At the r2SCAN level, the (100) surface of LaBiGa2O6 (space group Cmc21) shows a specific surface energy of 0.8 J/m2.
At the r2SCAN level, the (221) surface of Nb4CoGa (space group P4/mcc) (no spin) shows a specific surface energy of 2.5 J/m2.
At the r2SCAN level, the (001) facet of Bi$_{6}$Rh$_{2}$Ni (space group Cm, No. 8) (NM calculation) shows a specific surface energy of 0.2 J/m2.
At the PBEsol level, the (021) facet of Au$_{2}$SiSe$_{3}$ (space group Cc, No. 9) (remark: perhaps lowered by a distortion) shows a specific surface energy of 0.3 J/m2.
At the r2SCAN level, the (30$\bar{1}$) facet of Sn$_{2}$Pd$_{2}$Ir$_{2}$Hf$_{4}$SbAs (space group C2, No. 5) shows a specific surface energy of 1.8 J/m2.
At the r2SCAN level, the (01-13) surface of Cd3Si2I6F8 (space group P-3) shows a specific surface energy of 0.1 J/m2.
According to r2SCAN, the (131) facet of NiPrGe$_{2}$ (space group Cmcm, No. 63) (NM calculation) has a specific surface energy of 1.1 J/m2.
According to r2SCAN+rVV10, the (211) facet of SnIn$_{2}$HgSe$_{2}$S$_{4}$ (space group I4$_{1}$/amd, No. 141) has a specific surface energy of 0.4 J/m2.
According to r2SCAN, the (001) surface of Zr2Ta2C3 (space group C2/m) has a specific surface energy of 2.5 J/m2.
According to r2SCAN, the (121) surface of Zn15PtHf16O48 (space group P1) has a specific surface energy of 1.5 J/m2.
According to r2SCAN, the (2$\bar{1}$$\bar{1}$2) facet of Ta$_{6}$BCN (space group P312, No. 149) has a specific surface energy of 3.1 J/m2.
According to r2SCAN, the (01$\bar{1}$3) facet of Co$_{7}$Sc$_{4}$Ge (space group P$\bar{3}$m1, No. 164) has a specific surface energy of 1.9 J/m2.
According to r2SCAN+U+rVV10, the (001) surface of Na2Cu(SO4)2 (space group P-1) has a specific surface energy of 0.3 J/m2.
At the r2SCAN level, the (10-11) surface of Ba4Eu4Zn3PtO15 (space group P63mc) (remark: may be polar) shows a specific surface energy of 1.0 J/m2.
According to r2SCAN, the (20-21) surface of CuIr2O6 (space group P321) has a specific surface energy of 1.5 J/m2.
According to r2SCAN+U, the (111) facet of SnCu$_{6}$O$_{8}$ (space group Fm$\bar{3}$m, No. 225) (remark: may be polar) has a specific surface energy of 1.0 J/m2.
At the r2SCAN+rVV10 level, the (041) facet of Sn$_{3}$Ba$_{9}$Na$_{2}$O$_{4}$ (space group Cmmm, No. 65) shows a specific surface energy of 0.6 J/m2.
At the PBEsol level, the (010) surface of Ti3InGaB4 (space group Pmn21) shows a specific surface energy of 0.7 J/m2.
At the r2SCAN level, the (015) surface of AcSnGe (space group Imma) shows a specific surface energy of 0.6 J/m2.
At the r2SCAN level, the (0001) facet of MoTaN$_{2}$ (space group P$\bar{6}$m2, No. 187) shows a specific surface energy of 1.4 J/m2.
According to r2SCAN+rVV10, the (211) surface of chalcopyrite LiGaTe2 (space group I-42d) has a specific surface energy of 0.5 J/m2.
According to r2SCAN, the (100) surface of CuV2O6 (space group P-1) has a specific surface energy of 0.3 J/m2.
According to r2SCAN+rVV10, the (110) facet of Te$_{2}$SO$_{7}$ (space group Pmn2$_{1}$, No. 31) has a specific surface energy of 0.5 J/m2.
According to r2SCAN+rVV10, the (331) facet of BeZn$_{3}$S$_{4}$ (space group P$\bar{4}$3m, No. 215) has a specific surface energy of 0.9 J/m2.